Compound & Space group & System & Theory & Result \\
\hline
Zn$_2$GeSiN$_4$ & P2$_1$ & Si$_\text{Ge}$ center, in equilibrium with the host's decomposition products & r2SCAN with HSE06 band edges & formation energy at the VBM for charge state 0 -0.10 eV \\
CsSm(CO3)2 & C2/c & interstitial H, in the growth that favours it most & r2SCAN with HSE06 band edges & formation energy at the VBM for charge state +1 -1.74 eV; formation energy at the VBM for charge state -1 5.60 eV \\